Computed values

According to r2SCAN, Ga2Hf5N3 [R-3m] has a formation enthalpy of -1.34 eV per atom.

According to r2SCAN, Tc$_{5}$Co [Cmmm, orthorhombic] has a formation enthalpy of 0.09 eV per atom.

According to r2SCAN, Hf$_{3}$Nb$_{2}$Al$_{3}$ [P6$_{3}$/mcm, hexagonal] has a formation enthalpy of -0.39 eV per atom.

According to r2SCANh, Sr$_{24}$Sn$_{3}$CO$_{32}$ [Pm$\bar{3}$m, cubic] has a formation enthalpy of -2.58 eV per atom.

At the r2SCAN+rVV10 level, CeThN$_{2}$ [R$\bar{3}$m, rhombohedral] shows a formation enthalpy of -1.79 eV per atom.

At the r2SCAN level, TaVC [P21/m] shows a formation enthalpy of -0.57 eV per atom.

At the LDA level, Zr$_{3}$C$_{2}$H [P$\bar{3}$m1, trigonal] shows a formation enthalpy of -0.85 eV per atom.

At the r2SCAN+U level, Co$_{3}$Fe$_{4}$(PO$_{4}$)$_{6}$ [P$\bar{1}$, triclinic] shows a formation enthalpy of -2.16 eV per atom.

At the HSE06 level, CaPbO$_{3}$ [Pnma, orthorhombic] shows a formation enthalpy of -1.73 eV per atom.

According to r2SCAN, Sc$_{5}$MgCo$_{4}$ [P4/mmm, tetragonal] has a formation enthalpy of -0.27 eV per atom.

According to r2SCAN+rVV10, CuVP$_{2}$Se$_{6}$ [P1, triclinic] has a formation enthalpy of -0.38 eV per atom.

According to r2SCAN, PtAu [R$\bar{3}$m, rhombohedral] has a formation enthalpy of 0.02 eV per atom.

According to r2SCAN+U, Mn16SbO31 [Cm] has a formation enthalpy of -1.77 eV per atom.

At the r2SCAN+rVV10 level, Ti7MoN8 [Fm-3m] shows a formation enthalpy of -1.82 eV per atom.

At the HSE06 level, Tl$_{2}$Ti$_{4}$SbO$_{4}$(PO$_{4}$)$_{5}$ [C2, monoclinic] shows a formation enthalpy of -2.43 eV per atom.

At the r2SCAN level, Co$_{2}$Al$_{3}$ [I4/mmm, tetragonal] shows a formation enthalpy of -0.46 eV per atom.

At the r2SCAN level, K2MgCl4 [I4/mmm] shows a formation enthalpy of -2.22 eV per atom.

According to r2SCAN+U, ScTiVO$_{4}$ [P4$_{3}$22, tetragonal] has a formation enthalpy of -3.08 eV per atom.

According to r2SCAN, Gd$_{3}$YO$_{6}$ [R$\bar{3}$, rhombohedral] has a formation enthalpy of -3.74 eV per atom.

At the r2SCAN level, Sr$_{2}$La$_{8}$TiSi$_{5}$O$_{26}$ [P1, triclinic] shows a formation enthalpy of -3.56 eV per atom.

According to r2SCAN+rVV10, Sc$_{6}$In$_{2}$O [Fm$\bar{3}$m, cubic] has a formation enthalpy of -1.06 eV per atom.

According to PBE0, MgIrO$_{4}$ [Cmmm, orthorhombic] has a formation enthalpy of -1.25 eV per atom.

At the r2SCAN level, Nb$_{3}$Sb [I$\bar{4}$2m, tetragonal] shows a formation enthalpy of -0.16 eV per atom.

At the r2SCAN level, Tb$_{3}$Mn$_{2}$C$_{6}$ [P6$_{3}$/m, hexagonal] shows a formation enthalpy of -0.37 eV per atom.

According to r2SCANh, La$_{24}$YGa$_{7}$O$_{48}$ [Cm, monoclinic] has a formation enthalpy of -3.40 eV per atom.

At the r2SCAN level, Ni$_{2}$AuAl [P4/mmm, tetragonal] shows a formation enthalpy of -0.32 eV per atom.

At the r2SCAN level, BaSr$_{2}$Ag [Pnma, orthorhombic] shows a formation enthalpy of -0.14 eV per atom.

At the r2SCAN+rVV10 level, Pt$_{2}$InTe$_{3}$ [P$\bar{3}$m1, trigonal] shows a formation enthalpy of -0.49 eV per atom.

Experiment gives CdSe (P63mc) a formation enthalpy of -144.8 kJ/mol. According to r2SCAN, zinc-blende CdSe has a formation enthalpy of -0.77 eV per atom.

Measurements on EuC2 (phase not stated) find a formation enthalpy of -37.9 kJ/mol. At the r2SCAN level, EuC2 [I4/mmm] shows a formation enthalpy of -0.19 eV per atom.

At the r2SCAN+rVV10 level, CuAlTeSe [I2$_{1}$2$_{1}$2$_{1}$, orthorhombic] shows a formation enthalpy of -0.54 eV per atom.

At the r2SCAN+rVV10 level, MnTiSe$_{4}$ [P2/m, monoclinic] shows a formation enthalpy of -0.96 eV per atom.